| Compound | Space group | System | Functional | Remark | Result |
|---|---|---|---|---|---|
| BeSe | F-43m | cleavage on the (111) plane, cut between atomic planes 2.24 Å apart, with Be outermost on one side and Se on the other | DFT (r2SCAN) | may depend on the slab's thickness; on a k-mesh that may miss the band edges | theoretical band gap (rigidly separated, far apart) 0.00 eV |
| CdSe | F-43m | in shear on (111) along [11-2], other stresses relaxed | HSE06 on r2SCAN geometries | on a coarse k-mesh that may miss the band edges | band gap (at r2SCAN's highest stress) 0.93 eV |
| GaAs (gallium monoarsenide) | F4̄3m | ordered alloy formed by replacing 1 out of every 4 As atoms with Sb, Ga₄As₃Sb (P4̄3m), uncharged cell, stretched in the [111] direction with all other strains free to relax | HSE06 on r2SCAN geometries | on a coarse k-mesh that may miss the band edges | band gap (from the highest filled to the lowest empty level, so zero if the guest adds carriers, at r2SCAN's highest stress) 0.00 eV |
| CaO (burnt lime) | Fm3̄m | cleavage along the (211) plane, calcium and oxygen in the top layer of each fracture surface, split between planes spaced 0.98 Å apart | DFT (r2SCAN) | on a k-mesh that may miss the band edges | theoretical band gap (at a rigid opening of 0.15 Å) 4.17 eV; theoretical band gap (at a rigid opening of 0.3 Å) 4.06 eV; theoretical band gap (at a rigid opening of 0.45 Å) 3.86 eV; theoretical band gap (at a rigid opening of 0.6 Å) 3.63 eV; theoretical band gap (at a rigid opening of 0.8 Å) 3.31 eV; theoretical band gap (at a rigid opening of 1.05 Å) 2.92 eV |
| GaSb | F-43m | in tension along [100], other stresses relaxed | HSE06 on r2SCAN geometries | on a coarse k-mesh that may miss the band edges | band gap (at r2SCAN's highest stress) 0.00 eV |
| Ga₂O₃ (gallium sesquioxide) | R3̄c | corundum structure, uniaxial tension along [0001], all other stress components relaxed | HSE06 on r2SCAN geometries | past the first instability in r2SCAN; on a coarse k-mesh that may miss the band edges | band gap (at r2SCAN's highest stress) 2.04 eV |
| Y₂O₃ (yttrium sesquioxide) | Ia3̄ | cubic bixbyite, relaxed uniaxial tension in the [110] direction | HSE06 on r2SCAN geometries | on a coarse k-mesh that may miss the band edges | band gap (at r2SCAN's highest stress) 4.91 eV |
| MgAl₂O₄ (magnesium aluminium oxide) | Fd3̄m | cleavage along the (100) plane, spinel structure, cut between atomic planes 0.90 Å apart, O outermost on one side and Mg on the other | DFT (r2SCAN) | on a k-mesh that may miss the band edges | theoretical band gap (at a rigid opening of 1.4 Å) 2.41 eV; theoretical band gap (at a rigid opening of 1.9 Å) 1.01 eV; theoretical band gap (at a rigid opening of 2.6 Å) 0.00 eV; theoretical band gap (at a rigid opening of 3.6 Å) 0.00 eV |
| SiC (carborundum) | P6₃mc | wurtzite-type, stretched along [101̄0] with transverse and shear stresses relaxed to zero | HSE06 on r2SCAN geometries | on a coarse k-mesh that may miss the band edges | band gap (at r2SCAN's highest stress) 1.73 eV |
| WS₂ (tungsten(IV) sulfide) | P6₃/mmc | polytype 2H, tensile axis [21̄1̄0], other σij = 0 | HSE06 on r2SCAN+rVV10 geometries | the structure may change to another form before the highest stress; on a coarse k-mesh that may miss the band edges | band gap (at r2SCAN+rVV10's highest stress) 0.46 eV |
| AlN (aluminium nitride) | P6₃mc | cleavage along the (101̄1) plane, wurtzite phase, 0.39 Å gap between the atomic planes at the cut, both surfaces ending in Al | DFT (r2SCAN) | on a k-mesh that may miss the band edges | theoretical band gap (at a rigid opening of 1.4 Å) 0.95 eV; theoretical band gap (at a rigid opening of 1.9 Å) 0.00 eV; theoretical band gap (at a rigid opening of 2.6 Å) 0.00 eV; theoretical band gap (at a rigid opening of 3.6 Å) 0.00 eV |
| BN | P63mc | wurtzite structure, in tension along [0001], other stresses relaxed | DFT (r2SCAN) | on a coarse k-mesh that may miss the band edges | band gap (at r2SCAN's highest stress) 5.95 eV |